DFT results

According to PBEsol on r2SCAN geometries, Rh on Hf's site in HfN in Fm-3m (remark: not checked against measurements) has a dissolution energy of Rh with elemental bulk Rh and Hf as reference states of 4.18 eV. According to r2SCAN+rVV10 on r2SCAN geometries, a single interstitial Sb atom in a-La2O3 (charge q = -1, E_F − E_VBM = E_g/2, mean of the per-cell minimum-energy sites) (remark: not checked against measurements; a learned potential made the glass; the glass settled further in some cells) has a formation energy in the Sb-rich limit (bulk Sb reference) of 0.66 eV and an E_sol vs. isolated Sb atom of -2.13 eV.